formula	space group	system	method	result
yttrium(III) phosphide	Fm-3m, No. 225	-	PET-OMat-S (machine-learned potential)	Voigt–Reuss–Hill shear modulus 56.19 GPa; aggregate Young's modulus Y (VRH) 137.3 GPa; elastic tensor component C11 192.8 GPa; elastic tensor component C12 27.25 GPa; elastic tensor component C44 43.16 GPa
Ag2PdSn	P3m1	-	DFT (PBEsol)	average volume per atom 18 Å3/atom
Cs2FeCdC6N6	Fm-3m	-	HSE06 hybrid DFT	calculated min. direct gap 5.795 eV
KBiZr2O6	Pmm2	+3.6% uniaxial strain along [010]	DFT (PBE)	a 4.108 Å; b 8.718 Å; c-axis lattice parameter 4.198 Å; mass density 5.815 g/cm³; ⟨dNN⟩ 2.173 Å; minimum first-shell distance around Zr 1.993 Å